Calculated properties

(010) orthorhombic HgGa2SiP4 surface (Pmn2_1) by r2SCAN meta-GGA → specific surface energy 0.72 J/m²
TiWO4 (P21/c), (11-1) surface by r2SCAN+rVV10 → specific surface energy 1.85 J/m²
(11-1) monoclinic KSbS2 surface (C2/c) by r2SCAN+rVV10 (remark: perhaps lowered by a distortion) → specific surface energy 0.32 J/m²
(320) monoclinic Cs2NaGaOS2 surface (P2_1/c) by r2SCAN meta-GGA (remark: perhaps lowered by a distortion) → specific surface energy 0.28 J/m²